Computed values

YFe2SiP (I4mm), Pt substituting for Fe, 1 in 10 by LAK => DOS within ~0.4 eV of E_F 0.458 states/eV per atom